DFT results

When La2NCl2F (Ibam) is calculated with r2SCAN, the mean Bader charge (La) is 2.04 e, the mean Bader charge (N) is -1.65 e, the mean Bader charge (Cl) is -0.80 e and the mean Bader charge (F) is -0.83 e.
We ran r2SCAN+U on NaCuAlF6 (C2/c) and found that its mean Bader charge (Na) is 0.92 e, its mean Bader charge (Cu) is 1.46 e, its mean Bader charge (Al) is 2.63 e and its mean Bader charge (F) is -0.83 e.
When monoclinic C₁₅H₁₂FN₃O (P2₁) is calculated with r2SCAN+rVV10, the mean Bader charge (C) is 0.17 e, the mean Bader charge (H) is 0.09 e, the mean Bader charge (O) is -1.19 e, the mean Bader charge (N) is -0.55 e and the mean Bader charge (F) is -0.69 e.
When Ca6Pd3Pt (P21/m) is calculated with r2SCAN, the mean Bader charge (Ca) is 1.28 e, the mean Bader charge (Pd) is -1.89 e and the mean Bader charge (Pt) is -2.02 e.
When trigonal AgLuSe₂ (P3̄m1) is calculated with r2SCAN, the mean Bader charge (Ag) is 0.40 e, the mean Bader charge (Lu) is 1.89 e and the mean Bader charge (Se) is -1.15 e.
When TiW2 (Fmmm) is calculated with r2SCAN, the mean Bader charge (Ti) is 1.02 e and the mean Bader charge (W) is -0.51 e.
When orthorhombic ferroferric oxide (Fe₃O₄) (Imma) is calculated with r2SCAN+U, the mean Bader charge (Fe) is 1.74 e and the mean Bader charge (O) is -1.30 e.
When orthorhombic Ni₆ZrSc₅ (Cmmm) is calculated with r2SCAN, the mean Bader charge (Sc) is 1.49 e, the mean Bader charge (Zr) is 1.39 e and the mean Bader charge (Ni) is -1.48 e.
We ran r2SCAN+U on Co3B7O13Br (F222) and found that its mean Bader charge (Co) is 1.43 e, its mean Bader charge (B) is 2.43 e, its mean Bader charge (O) is -1.59 e and its mean Bader charge (Br) is -0.68 e.
When tetragonal ZnPdIrLa₂ (P4/nmm) is calculated with r2SCAN, the mean Bader charge (La) is 1.42 e, the mean Bader charge (Ir) is -1.70 e, the mean Bader charge (Pd) is -1.26 e and the mean Bader charge (Zn) is 0.11 e.
We ran r2SCAN on tetragonal Hf₂Y₂O₅S₂ (I4/mmm) and found that its mean Bader charge (Y) is 2.15 e, its mean Bader charge (Hf) is 2.68 e, its mean Bader charge (O) is -1.39 e and its mean Bader charge (S) is -1.36 e.
When tetragonal Ir₉Nb₂Ti (P4/mmm) is calculated with r2SCAN, the mean Bader charge (Ti) is 1.65 e, the mean Bader charge (Nb) is 1.67 e and the mean Bader charge (Ir) is -0.56 e.
When CeNiRuGe2 (P4/nmm) is calculated with r2SCAN, the mean Bader charge (Ce) is 1.56 e, the mean Bader charge (Ni) is -0.50 e, the mean Bader charge (Ru) is -0.61 e and the mean Bader charge (Ge) is -0.22 e.
When Sc6RuGa2 (P-62m) is calculated with r2SCAN, the mean Bader charge (Sc) is 1.35 e, the mean Bader charge (Ru) is -3.48 e and the mean Bader charge (Ga) is -2.30 e.
When La2Ni3Al9 (C2/c) is calculated with r2SCAN, the mean Bader charge (La) is 1.06 e, the mean Bader charge (Ni) is -2.33 e and the mean Bader charge (Al) is 0.54 e.
When BaMgGe (P213) is calculated with r2SCAN, the mean Bader charge (Ba) is 1.20 e, the mean Bader charge (Mg) is 1.36 e and the mean Bader charge (Ge) is -2.56 e.
When orthorhombic AuPd₃Y₄ (Pmm2) is calculated with r2SCAN, the mean Bader charge (Y) is 1.67 e, the mean Bader charge (Pd) is -1.65 e and the mean Bader charge (Au) is -1.75 e.
When rhombohedral ThLi₈Se₆ (R3̄) is calculated with r2SCAN, the mean Bader charge (Li) is 0.89 e, the mean Bader charge (Th) is 2.25 e and the mean Bader charge (Se) is -1.56 e.
When hexagonal CoTi₆Se₂ (P6̄2m) is calculated with r2SCAN, the mean Bader charge (Ti) is 0.96 e, the mean Bader charge (Co) is -2.29 e and the mean Bader charge (Se) is -1.73 e.
When monoclinic Al₄Cu₂Zr₃ (C2/m) is calculated with r2SCAN, the mean Bader charge (Zr) is 1.26 e, the mean Bader charge (Cu) is -1.79 e and the mean Bader charge (Al) is -0.05 e.
When tetragonal InZrHfMg (P4/nmm) is calculated with r2SCAN, the mean Bader charge (Mg) is 1.27 e, the mean Bader charge (Hf) is 0.47 e, the mean Bader charge (Zr) is 0.06 e and the mean Bader charge (In) is -1.80 e.
We ran r2SCAN on cubic Pd₄SrK (F4̄3m) and found that its mean Bader charge (K) is 0.68 e, its mean Bader charge (Sr) is 1.38 e and its mean Bader charge (Pd) is -0.52 e.
When Sn3Se3S (P21/m) is calculated with r2SCAN+rVV10, the mean Bader charge (Sn) is 1.09 e, the mean Bader charge (Se) is -0.76 e and the mean Bader charge (S) is -1.00 e.
We ran r2SCAN on Y2Ni3RuP4 (P-4m2) and found that its mean Bader charge (Y) is 1.76 e, its mean Bader charge (Ni) is -0.12 e, its mean Bader charge (Ru) is -0.34 e and its mean Bader charge (P) is -0.70 e.
When Tl2HgMnCl6 (C2/m) is calculated with r2SCAN+U+rVV10, the mean Bader charge (Tl) is 0.78 e, the mean Bader charge (Hg) is 0.97 e, the mean Bader charge (Mn) is 1.47 e and the mean Bader charge (Cl) is -0.67 e.
We ran r2SCAN on Sc2Cu4Zn3 (C2/m) and found that its mean Bader charge (Sc) is 1.53 e, its mean Bader charge (Cu) is -0.61 e and its mean Bader charge (Zn) is -0.20 e.
When monoclinic Bi₂AgTeO₈ (C2/m) is calculated with r2SCAN, the mean Bader charge (Ag) is 1.17 e, the mean Bader charge (Bi) is 2.24 e, the mean Bader charge (Te) is 3.38 e and the mean Bader charge (O) is -1.13 e.
We ran r2SCAN on orthorhombic RhCr₂B₂ (Immm) and found that its mean Bader charge (Cr) is 0.91 e, its mean Bader charge (Rh) is -0.71 e and its mean Bader charge (B) is -0.56 e.
We ran r2SCAN+U on rhombohedral Co₃Sb₄O₆F₆ (R3) and found that its mean Bader charge (Co) is 1.51 e, its mean Bader charge (Sb) is 2.06 e, its mean Bader charge (O) is -1.31 e and its mean Bader charge (F) is -0.82 e.
When monoclinic Ru₂Sc₃Y₂ (C2/m) is calculated with r2SCAN, the mean Bader charge (Y) is 1.36 e, the mean Bader charge (Sc) is 1.05 e and the mean Bader charge (Ru) is -2.94 e.
When tetragonal Ag₂Mg₄Y (P4₂/mnm) is calculated with r2SCAN, the mean Bader charge (Y) is 1.63 e, the mean Bader charge (Mg) is 1.23 e and the mean Bader charge (Ag) is -3.27 e.
When orthorhombic MnTi₂Si₂ (Immm) is calculated with r2SCAN, the mean Bader charge (Ti) is 1.30 e, the mean Bader charge (Mn) is -0.08 e and the mean Bader charge (Si) is -1.26 e.